DFT results

Crystal  Symmetry  System  Theory  Result  experiment
Na₂GaAlO₄  Pc, #7  -  r2SCAN+rVV10  theoretical density 3.42 g/cm^3; energy above the lowest-energy combination of other phases 8 meV per atom; E_coh 5.02 eV/atom  -
Bi₃NbV₂O₁₂  P-4, #81  -  r2SCAN meta-GGA  theoretical density 7.03 g/cm^3; E_coh 5.31 eV/atom  -
Sr2NdTaO6  P21/c  -  r2SCAN meta-GGA  theoretical density 6.70 g/cm^3; energy above the lowest-energy combination of other phases -7 meV per atom  -
Mg2Cr8Pd9Pt4Ag  P4/mmm  -  r2SCAN meta-GGA  theoretical density 10.81 g/cm^3; energy above the lowest-energy combination of other phases 9 meV per atom; E_coh 4.26 eV/atom; Fermi-level density of states 0.69 per eV per atom  -
La₈Pb₅Sb  I-4, #82  -  r2SCAN+rVV10  theoretical density 7.93 g/cm^3; energy above the lowest-energy combination of other phases 4 meV per atom; E_coh 4.64 eV/atom; Fermi-level density of states 0.83 per eV per atom  -
Zr₄O  R-3, #148  -  r2SCAN meta-GGA  theoretical density 6.61 g/cm^3; energy above the lowest-energy combination of other phases 0 meV per atom; E_coh 6.34 eV/atom; Fermi-level density of states 0.34 per eV per atom  -
Zr3C2Cl2  R-3m  -  r2SCAN meta-GGA  theoretical density 5.05 g/cm^3; energy above the lowest-energy combination of other phases -15 meV per atom; E_coh 6.53 eV/atom; Fermi-level density of states 0.21 per eV per atom  -
Na₃BiTe₃  P2₁3, #198  -  r2SCAN+rVV10  theoretical density 5.16 g/cm^3; energy above the lowest-energy combination of other phases 44 meV per atom; E_coh 2.72 eV/atom  -
Sc4AsSe3  P-3m1  -  r2SCAN meta-GGA  theoretical density 4.98 g/cm^3; energy above the lowest-energy combination of other phases -1 meV per atom; E_coh 5.12 eV/atom; Fermi-level density of states 0.43 per eV per atom  -
Y7Co6Al5  Pmn21  -  r2SCAN meta-GGA  theoretical density 5.32 g/cm^3; energy above the lowest-energy combination of other phases 52 meV per atom; E_coh 4.46 eV/atom; Fermi-level density of states 0.51 per eV per atom  -
KNa7(C2O4)4  P1  -  r2SCAN+rVV10  theoretical density 2.43 g/cm^3; energy above the lowest-energy combination of other phases 33 meV per atom; E_coh 5.30 eV/atom  -
CsTeO₃F  P2₁/c, #14  -  r2SCAN+rVV10  theoretical density 4.57 g/cm^3; energy above the lowest-energy combination of other phases 8 meV per atom; E_coh 3.82 eV/atom  -
K₃Au  Cmce, #64  -  r2SCAN+rVV10  theoretical density 2.75 g/cm^3; energy above the lowest-energy combination of other phases 40 meV per atom; E_coh 1.75 eV/atom; Fermi-level density of states 0.37 per eV per atom  -
Ta₉Nb₂Tl  P4/nmm, #129  without spin polarization  r2SCAN meta-GGA  theoretical density 14.87 g/cm^3; E_coh 7.16 eV/atom; Fermi-level density of states 1.105 per eV per atom  -
Ca₃Pb₂SnTe₆  C2/m, #12  -  r2SCAN+rVV10  theoretical density 5.93 g/cm^3; energy above the lowest-energy combination of other phases 34 meV per atom; E_coh 3.73 eV/atom  -
BiCu₃Ni₄O₁₂  Im-3, #204  -  r2SCAN+rVV10  theoretical density 7.42 g/cm^3; energy above the lowest-energy combination of other phases -8 meV per atom; E_coh 4.45 eV/atom; Fermi-level density of states 0.17 per eV per atom  -
NiPt4Te4  P2/m  -  r2SCAN meta-GGA  theoretical density 11.88 g/cm^3; energy above the lowest-energy combination of other phases 55 meV per atom; E_coh 4.35 eV/atom; Fermi-level density of states 0.51 per eV per atom  -
Li₃NbO₄  C2/m, #12  -  r2SCAN meta-GGA  theoretical density 3.96 g/cm^3; energy above the lowest-energy combination of other phases 8 meV per atom; E_coh 5.44 eV/atom  -
Zn₃Re₄Si₅O₆N₁₀  Cm, #8  without spin polarization  r2SCAN meta-GGA  theoretical density 7.94 g/cm^3; E_coh 5.54 eV/atom  -
CsNaBa₄Ta₆O₂₀  P4mm, #99  -  r2SCAN+rVV10  theoretical density 7.18 g/cm^3; energy above the lowest-energy combination of other phases 51 meV per atom; E_coh 6.86 eV/atom  -
Pt₅InSi  P4/mmm, #123  -  r2SCAN meta-GGA  theoretical density 16.56 g/cm^3; E_coh 5.57 eV/atom; Fermi-level density of states 0.459 per eV per atom  -
Mg3Al  Pm-3m  -  r2SCAN meta-GGA  theoretical density 2.01 g/cm^3; energy above the lowest-energy combination of other phases 24 meV per atom; E_coh 2.17 eV/atom; Fermi-level density of states 0.37 per eV per atom  -
Ba₂HfZrN₄  Pmma, #51  -  r2SCAN meta-GGA  theoretical density 6.89 g/cm^3; energy above the lowest-energy combination of other phases 0 meV per atom; E_coh 5.96 eV/atom  -
Rb₂PbSe₃  C2/m, #12  -  r2SCAN+rVV10  theoretical density 4.62 g/cm^3; E_coh 3.03 eV/atom  -
HfNi10ZnAl8  I4/m  -  r2SCAN meta-GGA  theoretical density 7.14 g/cm^3; energy above the lowest-energy combination of other phases 34 meV per atom; E_coh 4.75 eV/atom; Fermi-level density of states 0.39 per eV per atom  -
Nd₃BeAlS₇  P6₃, #173  -  r2SCAN meta-GGA  theoretical density 4.44 g/cm^3; energy above the lowest-energy combination of other phases 70 meV per atom  -
K15CuSi16O16N16  P1  no spin  r2SCAN meta-GGA  theoretical density 3.04 g/cm^3; E_coh 5.16 eV/atom  -
CoAl₂O₄  Pnma, #62  -  r2SCAN+U+rVV10  theoretical density 4.24 g/cm^3; energy above the lowest-energy combination of other phases 136 meV per atom  CoAl2O4 (Fd-3m): density 4.37 g/cm³ (293 K)
In₂Te₅  I4/m, #87  -  r2SCAN+rVV10  theoretical density 5.95 g/cm^3; energy above the lowest-energy combination of other phases -10 meV per atom; E_coh 2.83 eV/atom  -
SrEr₂Te₄  Pnma, #62  -  r2SCAN+rVV10  theoretical density 6.64 g/cm^3; energy above the lowest-energy combination of other phases -5 meV per atom  -
Hf3Si4Se2  I4/mmm  -  r2SCAN+rVV10  theoretical density 8.29 g/cm^3; energy above the lowest-energy combination of other phases 58 meV per atom; E_coh 5.86 eV/atom; Fermi-level density of states 0.27 per eV per atom  -
TiV₂MoO₁₀  P2₁, #4  -  r2SCAN+U  theoretical density 3.14 g/cm^3  -